reaction Ge(SH)₂(g) + e⁻ → Ge(SH)⁺(g) + SH⁻(g) + e⁻ | r2SCAN-D4//ωB97X-D3(BJ) (remark: not checked against measurements) | thermochemical threshold energy at 0 K: 8.52 eV
a-InGaZnO (In:Ga:Zn = 1:1:2), O vacancy holding one H (charge 0; as H on metal; the missing O was bonded to 2 In and 2 Zn; nearest metals In at 1.9 Å, Zn at 2.0 Å, Zn at 2.2 Å, In at 2.7 Å and Zn at 3.5 Å) | LAK on r2SCAN geometries (remark: not checked against measurements; a learned potential made the glass; this form is never the stable one in HSE06) | standard deviation of the whole ESR pattern from In, Ga and H hyperfine splittings: 626.2 mT | standard deviation of the whole ESR pattern from In, Ga and H hyperfine splittings (without the nucleus that adds most): 24.0 mT | participation ratio of the spin (as a share of a cell of about 160 atoms): 0.028
single Ru atom on freestanding 1T-SnS₂ monolayer with two S vacancies at nearest sites on opposite faces | r2SCAN+rVV10 (remark: this method missed its lab check) | binding energy (at its deepest site, against the free atom, positive if bound): 6.08 eV | energy relative to the free atom (at the transition state for passing through): -4.25 eV | energy relative to bulk Ru (at its deepest site): 0.59 eV | energy relative to bulk Ru (at the transition state for passing through): 2.42 eV | energy relative to an adatom on the pristine sheet (at its deepest site): -1.36 eV | energy relative to an adatom on the pristine sheet (at the transition state for passing through): 0.47 eV
a-InGaZnO (In:Ga:Zn = 2:1:1), O atom (bonded to 1 In and 3 Zn; 3.94 Å from the defect) at interstitial H (charge +1; as a hydroxyl; nearest metals Zn at 2.5 Å, In at 2.6 Å, In at 2.7 Å, In at 2.9 Å and In at 3.2 Å) | HSE06 on r2SCAN geometries (remark: such values missed their lab check; a learned potential made the glass) | quadrupole coupling C_Q of ¹⁷O: -2.66 MHz
baddeleyite-type HfO₂, S at the O position, charge +3, spin 1/2, on the O site with 3 Hf at a mean 2.08 Å, about C1 symmetry, nucleus: O with 4 Hf at 2.10 to 2.26 Å, 2.89 Å from the atom with the most spin | r2SCAN on HSE06 geometries (remark: this charge is never the stable one; in a test radical the isotropic part was over 25% off the all-electron value) | isotropic ¹⁷O hyperfine coupling a: -6.07 MHz | axial ¹⁷O hyperfine coupling b (A∥ = a + 2b): -2.74 MHz
V_O near the a-Al₂O₃/a-InGa₃Zn₂O₈ interface, 0.3 Å deep in a-InGa₃Zn₂O₈, measured from interface 1 | HSE06 (remark: one site in one model; shallow levels aren't counted; includes a wider rearrangement of the stack; a lower structure may be missing) | stable charge across the gap of amorphous InGa3Zn2O8: 2 e
clean Ru(0001), reaction AlMe2(OiPr) → AlMe(OiPr)* + Me* (AlMe2(OiPr) = isopropoxodimethylaluminium) at a full inhibitor layer of acetic acid (bound by AcOH → C2H3O2* + ½ H2; 7.6 per nm²), at a gas pressure of 10 Pa, in a 1.57 nm² simulation cell | transition-state theory on optB88-vdW//r2SCAN+rVV10 (remark: not checked against measurements; from a constrained structure, not a true saddle; the final products' energy is unknown; with estimated vibrations) | log10 of the net rate per site in s⁻¹, ignoring competing reactions (150 °C): -44.5 | log10 of the net rate per site in s⁻¹, ignoring competing reactions (250 °C): -36.5 | log10 of the net rate per site in s⁻¹, ignoring competing reactions (350 °C): -31.0
a-InGaZnO (In:Ga:Zn = 3:1:2), O atom (neighbours Zn at 1.95 Å (which has 4 O), Zn at 2.14 Å (4 O), In at 2.16 Å (5 O), In at 2.25 Å (5 O); 2.63 Å from the defect) at an O vacancy (charge 0; the missing O was bonded to 1 In and 3 Zn; nearest metals In at 1.7 Å, Zn at 2.0 Å, Zn at 2.3 Å, Zn at 2.5 Å and Zn at 3.4 Å) | r2SCAN (remark: such values missed their lab check; a learned potential made the glass; it may ionize in a larger cell) | quadrupole coupling C_Q of ¹⁷O: 3.05 MHz | field-gradient asymmetry η: 0.57
wurtzite CdS, Mo at an interstitial site | HSE06 (remark: a lower state may be missing; this method missed its lab check on levels) | zero phonon line (hole capture at charge +2): 1.20 eV | relaxation energy (hole capture at charge +2): 0.92 eV | mean phonon energy (hole capture at charge +2): 24 meV | lower bound on the Huang Rhys factor (hole capture at charge +2): 39.0 | classical barrier to nonradiative capture (hole capture at charge +2): 0.02 eV
hydrogen-free a-SiOC containing 9 at.% carbon (Si₄₂C₁₀O₆₄ cell), one Ar atom | transition-state theory on r2SCAN on r2SCAN+rVV10 geometries (remark: not checked against measurements; the glass is a bond-switching model; may hold only below about 10^5 Pa; uncertain by an order of magnitude or more; a real film may be far more permeable; in some cells the top is approximate, as no saddle converged) | log10 of the permeability in mol/(m s Pa) (dilute gas, 25 °C, median over 5 cells): -33.4
LaPdTl in P6̄2m, structure optimized with r2SCAN | HSE06 + Boltzmann transport with a constant mean free path (remark: not checked against measurements) | transverse orbital magnetoresistance Δρ/ρ (averaged over three axes, with field times mean free path at 100 T nm): 2.3 % | transverse orbital magnetoresistance Δρ/ρ (averaged over three axes, with field times mean free path at 1000 T nm): 52 % | longitudinal orbital magnetoresistance Δρ/ρ (averaged over three axes, with field times mean free path at 100 T nm): 1.1 % | longitudinal orbital magnetoresistance Δρ/ρ (averaged over three axes, with field times mean free path at 1000 T nm): 21 %
the reaction Ir(CH3NC(CH2)NCH3)* → Ir* + CH3NC(CH2)NCH3* on Si-terminated IrSi(011) (axes b < a < c) | harmonic transition-state theory on r2SCAN+rVV10//rev-vdW-DF2 (remark: the same calculation in rev-vdW-DF2 missed its lab check on barriers) | log10 of the forward rate constant in s⁻¹ (200 °C): 0.8 | log10 of the forward rate constant in s⁻¹ (300 °C): 3.0 | log10 of the forward rate constant in s⁻¹ (400 °C): 4.5 | log10 of the backward rate constant in s⁻¹ (300 °C, per site at unit coverages): 9.8